DFT results

HSE06 run on diamond cubic Si in Fd-3m, substitutional platinum atom (Pt_Si), most favourable atomic arrangement for each defect charge (remark: the spin is unsure; a charge isn't stable at this strain) finished: ε(0/-1) − E_VBM at -2% (001) biaxial strain, lowest-energy orientation = 0.931 eV
HSE06 run on zinc-blende SiC, carbon-site boron neighboring a hydrogen interstitial defect (B_C–H_i), most favourable atomic arrangement for each defect charge (remark: a charge isn't stable at this strain; not checked against measurements) finished: ε(+1/0) − E_VBM at -2% (001) biaxial strain, lowest-energy orientation = -0.006 eV, ε(+1/0) − E_VBM at +2% (001) biaxial strain, lowest-energy orientation = -0.192 eV, defect level E(+1/0) − E_v in the most stable orientation, uniaxially stressed along [110] to -1% strain = -0.012 eV, defect level E(+1/0) − E_v in the most stable orientation, uniaxially stressed along [110] to +1% strain = -0.006 eV
HSE06 run on zinc-blende GaP, phosphorus-site oxygen neighboring a hydrogen interstitial defect (O_P–H_i), most favourable atomic arrangement for each defect charge (remark: it may have changed its form; not checked against measurements) finished: ε(+2/0) − E_VBM at -2% (001) biaxial strain, lowest-energy orientation = 0.446 eV, ε(+2/0) − E_VBM at +2% (001) biaxial strain, lowest-energy orientation = 0.620 eV
HSE06 run on ZB GaAs, arsenic vacancy neighboring a hydrogen interstitial defect (V_As–H_i), most favourable atomic arrangement for each defect charge (remark: it may have changed its form) finished: ε(+2/0) − E_VBM at -2% (001) biaxial strain, lowest-energy orientation = 0.242 eV